DFT results

Calculations on Sr6Ni4Ga2O17 in P-6 with r2SCAN+U yield a magnetic moment of 0.00 μB per atom.
With r2SCAN+rVV10, we obtain for Ca1 La2 Pt2 in #65 a volume of 28.4 Å³ per atom.
Calculations on HfO2: polar orthorhombic HfO2 with 1 Al added, and 1 Hf and 2 O removed, in charge state +1, structure 626bc5 with r2SCAN meta-GGA yield an energy from the start of 0.03 eV.
Calculations on Heusler LuPd2In in Fm-3m with r2SCAN meta-GGA yield a theoretical band gap of 0.00 eV.
With r2SCAN+rVV10, we obtain for Pd2 Se3 Tl1 in #164 a formation energy of -0.45 eV per atom.
With r2SCAN meta-GGA, we obtain for the Pt2 Zn1 Zr1 (110) surface in #225 a surface energy of 1.45 J/m².
With r2SCAN meta-GGA, we obtain for Ge1 O6 Rb2 Te1 in #146 a density of 5.01 g/cm³ and a cohesive energy of 4.07 eV/atom.
With r2SCAN meta-GGA, we obtain for Ga5 Hf3 Ir1 in #189 a magnetic moment of 0.00 μB per atom.
Calculations on Ce-activated {Ca11Lu1}[Sc7Mg1](Si12)O48 with VASP (PBE) yield a lattice constant of the host of 12.322 Å, an emission energy of 2.413 eV and a vibrational width at 300 K of 220 meV.
Calculations on I1 Lu1 O1 in #129 with rev-vdW-DF2 yield a theoretical band gap of 3.17 eV.
Calculations on the Au1 La2 Pt1 (110) surface in #225 with r2SCAN+rVV10 yield a work function of 2.81 eV.
Calculations on Si: silicon with 3 C, 1 O and 1 H added, in charge state −1, structure 8a3379 with r2SCAN meta-GGA yield an energy from the start of -1.96 eV.
Calculations on F6 Pb1 Si1 in #166 with HSE06+D3 yield a magnetic moment of 0.00 μB per atom.
Calculations on the cation-first MgZn2CdSe4/GaInPSb interface with GaInPSb under +0% strain with GGA-PBEsol yield a size of the barrier's strain of 2.84 %.
Calculations on a Sb-on-Te substitution in Al1 Li3 Mg1 Te4 in #62 with the study of a defect (r2SCAN, against HSE06's band edges, with one trapped carrier's self-interaction removed) yield a defect's formation energy in mid-gap, under the growth that favours it of 0.88 eV.
With r2SCAN meta-GGA, we obtain for H1 Na1 Pd1 in #123 a density of 5.24 g/cm³, an energy above competing phases of 44 meV/atom, a cohesive energy of 2.73 eV/atom and a states at Fermi level of 0.13 per eV per atom.
Calculations on Li/S co-doped ZnTe (Li: 10^18.85 cm⁻³, S: 10^20.7 cm⁻³, growth temperature: 770 °C, anion share: 0.96) with VASP (PBEsol with hybrid band edges) (remark: in holes, at the solubility limit) yield a log10 of the doping limit per cm³ of 18.51.
With r2SCAN meta-GGA, we obtain for Ni3 Sc2 Sn2 in #160 a magnetic moment of 0.00 μB per atom.
Calculations on Al1 Br1 Se2 Tl2 in #119 with r2SCAN+rVV10 yield a formation energy of -0.86 eV per atom.
Measurements on MgO (Fm-3m) find a density of 3.58 g/cm³ (Irtran 5) and a cohesive energy of 5.225 eV per atom. With r2SCAN meta-GGA, we obtain for rock-salt MgO a density of 3.63 g/cm³, an energy above competing phases of -1584 meV/atom and a cohesive energy of 5.26 eV/atom.
With HSE (33% exact exchange) defect and phase energies in mass action, we obtain for a crystal of GaP with magnesium doping of 10^18.4 per cm³, thermally annealed at 550 °C following 950 °C growth at anion share 0.5 under hydrogen at 10^−1 bar a supersaturation of 0.0921 eV.
With r2SCAN+rVV10, we obtain for S3 Sc1 Y1 in #62 a volume of 21.1 Å³ per atom.
With GGA-PBEsol, we obtain for Ag2 Cl6 Hf1 in #162 a formation energy of -1.23 eV per atom.
Calculations on C11H9O10 in R3 with r2SCAN meta-GGA yield a density of 1.39 g/cm³, an energy above competing phases of 104 meV/atom and a cohesive energy of 5.18 eV/atom.